At the r²SCAN level, VH2BO5 [P-1, #2] shows an average volume per atom of 11.6 Å^3/atom.